Calculated properties

DFT (PBEsol) run on Ba₂GeTe₄ (P2₁/m, No. 11) finished: transverse wave speed cT in a polycrystalline solid = 1.347 km s⁻¹, Debye characteristic temperature from elastic data = 135.6 K
PET-OMat-S (machine-learned potential) run on TaMn₃Cr₂ (Cmmm, No. 65) finished: transverse wave speed cT in a polycrystalline solid = 3.013 km s⁻¹, Debye characteristic temperature from elastic data = 432.6 K
PET-OMAD-S (machine-learned potential) run on CsRb₃Sr₄Sb₄ (I4mm, No. 107) finished: transverse wave speed cT in a polycrystalline solid = 1.315 km s⁻¹, Debye characteristic temperature from elastic data = 123.5 K
MACE-MPA-0 (machine-learned potential) run on CsRbNa₂Cu₂P₂ (Pm, No. 6) finished: transverse wave speed cT in a polycrystalline solid = 1.670 km s⁻¹, Debye characteristic temperature from elastic data = 182.8 K